DFT results

* FISr (P4/nmm, no. 129): r2SCAN meta-GGA net magnetic moment μ 0.0 μB/atom
* KNiCrF6 (F-43m): r2SCAN+U+rVV10 net magnetic moment μ 0.6 μB/atom
* NaTe (P63/mmc, no. 194): r2SCAN meta-GGA net magnetic moment μ 0.0 μB/atom
* GeTa2Te4 (Cmce, no. 64): r2SCAN meta-GGA net magnetic moment μ 0.0 μB/atom